First-principles data

When the (010) surface of Si2Se (Cmcm) is calculated with r2SCAN+D4, the ionization potential is 4.8 eV. When the stillwellite-type strontium borophosphate(10-10) surface is calculated with r2SCAN, the ionization potential is 7.1 eV.